According to HSE06 on r2SCAN geometries, an O atom (bonded to 3 Ga; 3.17 Å from the defect) at an O vacancy (charge 0; the missing O was bonded to 4 Ga; nearest metals Ga at 1.5 Å, Ga at 1.8 Å, Ga at 2.3 Å, Ga at 2.3 Å and Ga at 3.4 Å) in amorphous Ga2O3 (remark: such values missed their lab check; a learned potential made the glass) has a ¹⁷O C_Q of 4.62 MHz.
According to RPBE//rev-vdW-DF2, W(CO)6(a) → W(CO)5(a) + CO(a) at the Si-terminated WSi2(112) surface, tetragonal polymorph (remark: the barrier may be far too high, as the path may not begin at the reactant's lowest pose; the reactant is unbound in this method, so this means little) has an activation energy from the adsorbed reactant of 0.50 eV.
At the DD-RSH-CAM level, a Fe interstitial defect in α-Si3N4 (space group P31c) shows a nearest-neighbour distance d_NN of Fe (neighbour: N), charge +2 of 2.26 Å, a nearest-neighbour distance d_NN of Fe (neighbour: N), charge +1 of 2.33 Å, a nearest-neighbour distance d_NN of Fe (neighbour: N), charge -1 of 2.34 Å and a nearest-neighbour distance d_NN of Fe (neighbour: N), charge -3 of 2.18 Å.
According to scalar-relativistic ωB97M-V, a free pair of neutral cadmium and gold atoms (unrestricted formalism, lowest electronic state obtained) (remark: unlike r2SCAN's) has a twice the total spin projection (2S_z) at 0.5 Å of 3 and a twice the total spin projection (2S_z) at 1 Å of 1.
At the LAK on r2SCAN geometries level, an O atom (bonded to 1 In and 2 Ga; 3.52 Å from the defect) at an O vacancy (charge +2; the missing O was bonded to 1 Ga and 3 Zn; nearest metals Zn at 2.2 Å, Zn at 2.4 Å, Ga at 2.7 Å, Zn at 2.9 Å and In at 3.5 Å) in amorphous In-Ga-Zn oxide (In:Ga:Zn = 1:2:1) (remark: such values missed their lab check; a learned potential made the glass) shows a ¹⁷O C_Q of 4.58 MHz.
According to PBEsol on r2SCAN geometries, Cu_Mo substitutional defect in amorphous MoN (mean value over the sites sampled) (remark: not checked against measurements; a learned potential made the glass) has an E_sub (vs. bulk Cu and bulk Mo) of 1.92 eV.
According to PBEsol on rescaled r2SCAN geometries, migration of the N interstitial in TiSi2 (space group Fddd) (remark: not checked against measurements) has an E_m (3D diffusion, without ZPE) of 0.89 eV and a 3D diffusion barrier with r2SCAN zero-point correction of 0.85 eV.
According to rev-vdW-DF2, the band of the symmetric C-H stretch of CH2 bonded to C and N (one mode per cell) at the reacting site after the step O-H* + O-Hf(NEtMe)3* → (O)2Hf(NEtMe)2* + HNEtMe (earlier: Hf(NEtMe)4 binds at O-H and loses NEtMe as HNEtMe) on a-SiO2 surface at a coverage of 4.1 OH/nm² (in-plane cell area of 1.5 nm²) (remark: such values missed their lab check in r2SCAN+rVV10; one small patch, and a learned potential made the glass; the product may have lower forms) has a ν̃_harm of 2884 1/cm.
According to GGA-PBEsol, Al3Sc (space group Pm-3m) (L12 structure, in shear on (111) along [1-10], other stresses relaxed) (remark: not checked against measurements) has an engineering shear strain γ_m corresponding to the stress maximum of 19.7 %.
At the r²SCAN level, Ni on the Ge site in GeSi3 (space group P-4m2) (chemically ordered alloy) (remark: may be far off, from a poor partition) shows a Q_Bader(Ni), q = -1 of -0.65 e.
At the RPBE//rev-vdW-DF2 level, adsorbed Ti(CH3)Cl3 on N/Ti-terminated TiN(100) (remark: the same calculation in rev-vdW-DF2 missed its lab check on binding energies) shows a harmonic Gibbs free energy of adsorption at 10 Pa and 200 °C of -0.12 eV, a harmonic Gibbs free energy of adsorption at 10 Pa and 300 °C of 0.19 eV and a harmonic Gibbs free energy of adsorption at 10 Pa and 400 °C of 0.49 eV.
According to r²SCAN, Y on Hf's site in HfZrO4 (space group Cmmm) has a Q_Bader(Y), q = -1 of 2.26 e.
At the r2SCAN-D4//ωB97X-D3(BJ) level, the gas-phase dissociative electron attachment e⁻ + Zr(NHMe)4 → Zr(NHMe)3⁻ + NHMe (remark: not checked against measurements) shows a thermodynamic threshold (T = 0 K) of 3.63 eV.
According to r2SCAN+rVV10, a surface Mo atom (bonded to 10 Mo, and to O and C of the adsorbate; 0.1 Å above the adsorbate-free surface's top heavy atom; one of 3 alike) beside reacted tricarbonyl(2,3-dimethylbutadiene)ruthenium (split into C8H10O2Ru (on Mo) and CO (on Mo)) on bare Mo(110) surface (areal coverage of 0.89 per square nanometer) (remark: other products may be lower) has a min. Mo-Mo bond distance of 2.62 Å, a largest bonded Mo–Mo distance of 3.42 Å, a r(Mo_surf–O_ads) of 2.12 Å and a r(Mo_surf–C_ads) of 2.30 Å.
At the r2SCAN-D4//ωB97X-D3(BJ) level, the dissociative attachment process e + ZnFBr → F⁻ + ZnBr in the gas phase (remark: not checked against measurements) shows a thermodynamic threshold (T = 0 K) of 1.80 eV.
At the r2SCAN-D4/SMD//B3LYP-D4 with no outer waters level, the displacement of 2 H2O from aqueous [Ru(H2O)6]³⁺ by one C3H6NO3⁻ anion to form [Ru(C3H6NO3)(H2O)4]²⁺ (ligand, in any protonation state: L-serinate) (remark: the same calculation in ωB97M-V/SMD missed its lab check; the method's mean absolute error on like measurements is 8.8 log units) shows a common logarithm of the equilibrium binding constant at 25 °C of 32.2.
According to r²SCAN, the 24 Ga atoms in amorphous InGaZnO4 of low density (5.24 g/cm³) (defect-free, quenched sample 3) (remark: not checked against measurements; a learned potential made the glass) has a standard deviation of the initial-state Ga 1s core-level shift across atoms of 0.30 eV, a min. Ga 1s ΔE_B (initial state, vs. mean) of -0.70 eV and a maximum initial-state Ga 1s binding-energy shift relative to the mean over these atoms of 0.74 eV.
At the DFT-LDA level, wurtzite-structure GaN with 16.7% of its cation sites occupied by Sc (single-domain (0001) epitaxial film, -1% biaxial strain, alloy modeled by one Ga40Sc8N48 SQS) (remark: the same calculation in r2SCAN+rVV10 missed its lab check) shows a piezoelectric charge constant d33,f of a clamped film, perpendicular to the film plane of 3.01 pm/V.
At the rev-vdW-DF2 level, CC(O)O* dissociation into CO2* and C* on Ru(10-15) (remark: this method missed its lab check) shows an activation energy from the adsorbed reactant of 1.09 eV.
According to HISS, an interstitial O2 molecule in a-InGaO with In:Ga = 1:1 (average over sites adjacent to voids) (remark: a learned potential made the glass; not checked against measurements, and a related check on crystals missed) has an effective electron correlation energy (U) of 0.33 eV.
At the GGA-PBEsol level, polar orthorhombic (Pca21) HfO2 with Zr on 25% of the cation sites, with the dopants filling adjacent cation planes in turn, normal to the polar phase's a axis (stress-free, Hf24Zr8O64 cell, uniform polarization reversal with oxygen crossing the cation planes, through Pbcm) (remark: not checked against measurements) shows an energy barrier to polarisation reversal, ΔE_b of 161.3 meV per formula unit, an energy of the polarization-reversed state with respect to the starting state, for a fixed dopant arrangement of 0.0 meV per formula unit and a ½ΔP on switching, c-axis component of 67.3 μC/cm2.
According to RPBE + Boltzmann transport, SrAg5 (space group P6/mmm) (remark: the same calculation in r2SCAN missed its lab check) has an a-axis phonon-limited resistivity at 673 K of 26.7 micro-ohm cm, a phonon-limited electrical resistivity along c at 673 K of 11.3 micro-ohm cm and a ρ_ph,avg at 673 K (average over directions) of 18.3 micro-ohm cm.
At the r²SCAN level, the C–N complex (C_O–N_O) in sapphire (Al2O3) (in the q = -1 charge state) shows a Bader charge of one Al atom 1.6 Å from the defect center of 2.47 e, a Bader charge of one Al atom 2.2 Å from the defect center of 2.50 e, an average Bader charge of 2 Al atoms 2.3 Å from the defect center of 2.48 e, a Bader charge of one Al atom 2.4 Å from the defect center of 2.46 e, a Bader charge of one O atom 2.4 Å from the defect center of -1.67 e and a Bader charge of one O atom 2.5 Å from the defect center of -1.68 e.
At the r2SCAN+rVV10 level, the N adatom on H-terminated Si(100)(2×1), both atoms of each dimer bearing one H (surface concentration 0.85E14 cm-2) (remark: the gap nearly closes, so it's sensitive to the cell and method; a bond of the surface opens) shows a d_min(N_ads-Si_surf) of 1.68 Å.
According to RPA@PBEsol//r2SCAN+rVV10, BCl3 adsorbed on fluorinated monoclinic HfO2(-111), with 18.3 F per nm² (coverage 0.76 per nm², intact) (remark: not checked against measurements; the surface is metastable, as it has a lower form) has an adsorption energy E_ads (negative = exothermic) of -0.32 eV.
At the PBE0-D3(BJ)/SMD//B3LYP-D4 with no outer waters level, the aqueous conversion of [MoO2(C2H3O3)(OH)(H2O)] (distorted octahedral, singlet, ligand bound by 1 alcohol OH and 1 carboxyl O, protonated at coordinated alcohol O) to [MoO2(C2H3O3)(OH)] (trigonal bipyramidal, singlet, ligand bound by 1 alcohol O and 1 carboxyl O, protonated at carboxyl O) (balanced by liquid water; ligand, in any protonation state: glycolate) (remark: not checked against measurements) shows a standard Gibbs energy difference (products − reactants) at 25 °C of -6.3 kJ mol⁻¹.
At the GGA-PBEsol level, wurtzite-structure Ga0.75Sc0.25N with 8.33% of its cation sites occupied by Y (unstressed, one Ga32Sc12Y4N48 SQS, uniform polarity inversion across the flat-layer hexagonal state) (remark: the same calculation in r2SCAN+rVV10 missed its lab check; real films switch at far lower fields) shows a theoretical intrinsic coercivity from the steepest slope of the polarization-reversal path, forward of 19.4 MV/cm and an intrinsic switching field from the maximum slope of the energy path, backward of 18.8 MV/cm.
At the r2SCAN+rVV10 level, HfO2, tetragonal, S.G. P42/nmc, cation sites 6.25% Y and 6.25% Ta (film constrained in plane to the (001) net of the polar phase, biaxially strained by 0%, own lowest-energy orientation, alloy modeled by one Hf28Y2Ta2O64 SQS) (remark: this method missed its lab check; the tetragonal cell is distorted, and is tetragonal only on average; linear only in small fields) shows a mean static dielectric constant at fixed strain of 41.0, a static permittivity normal to the film at fixed strain, with its fourfold axis in the film's plane of 55.0, a smallest principal value of ε_r^S (static) of 19.3, an intermediate principal static dielectric constant at constant strain of 43.3 and a largest principal static ε_r at constant strain of 60.4.
According to ωB97M-V/SMD//B3LYP-D4, the aqueous cleavage of the Si-O bond of Si(OH)3-OH by two HF (reactants plus 3 explicit H2O, preformed etchant complex conc. 1 M, associative mechanism) (remark: this method missed its lab check) has an electronic energy ΔE of the product complex referenced to the free reactants of -65.8 kJ mol⁻¹.
At the ωB97M-V//ωB97X-D3(BJ) level, gaseous PH(OSiMe3) (name: hydrido(trimethylsiloxo)phosphorus) (remark: not checked against measurements) shows an EA_ad of 0.91 eV.
According to HISS + transition-state theory with a kT/h prefactor, O-vacancy defect near the interface of an amorphous HfO2 film on amorphous Al2O3 (0.1 Å into the amorphous Al2O3 from interface 1, total charge +2, reaction: H in the O vacancy + H on a nearby anion → the vacancy + H2) (remark: one path at one site in one model; not checked against measurements) has a base-10 logarithm of the zero-point-corrected forward rate in s⁻¹ at 125 °C of 3.9, a base-10 logarithm of the zero-point-corrected forward rate in s⁻¹ at 400 °C of 7.8, a log10 of the backward rate constant in s⁻¹, including ZPE correction, at 125 °C of -1.3 and a log10 of the backward rate constant in s⁻¹, including ZPE correction, at 400 °C of 4.7.
According to HSE06-D3(BJ)//r2SCAN+rVV10, the reaction SiHCl3(g) → SiHCl2* + Cl* (dissociative adsorption) at the two atoms of one dimer (bare Si and bare Si) on otherwise hydrogen-terminated silicon (001)-(2×1) with one antimony atom in the nearest equivalent top site not bonded to the reaction site (hydrogen-free antimony atom, 2.36 nm² lateral cell) (remark: r2SCAN+rVV10 missed its lab check on barriers) has a transition-state energy relative to the adsorbed state of 0.13 eV, a saddle-point energy relative to the separated reactants of -0.42 eV, an energy barrier of the reverse step of 2.24 eV and an E_a,overall (largest energy increase from any state to a later one) of 0.13 eV.